Calculated properties

crystal  system  functional  remark  log10 of the forward rate constant in s⁻¹ (200 °C)  log10 of the forward rate constant in s⁻¹ (300 °C)  log10 of the forward rate constant in s⁻¹ (400 °C)  log10 of the backward rate constant in s⁻¹ (300 °C, per site at unit coverages)
the reaction chain-C6* → 2 CCC* on Al/Rh-terminated RhAl(110)  chain-C6: a chain of bare carbon atoms  harmonic transition-state theory on r2SCAN+rVV10//rev-vdW-DF2  the same calculation in rev-vdW-DF2 missed its lab check on barriers; a much lower path may exist  -10.4  -6.5  -3.8  9.3